Simulation summary

- amorphous InGaZnO4, Zn atom (bonded to 4 O; 3.44 Å from the defect) at interstitial H (charge -1; as H on metal; nearest metals In at 1.8 Å, In at 1.9 Å, Ga at 3.1 Å, Ga at 3.2 Å and Zn at 3.4 Å): LAK on r²SCAN geometries (remark: such values missed their lab check; a learned potential made the glass; usually not the lowest form at this charge; includes a lasting rearrangement of the glass; the sign means little, as η is near 1) quadrupole coupling C_Q of ⁶⁷Zn 25.8 MHz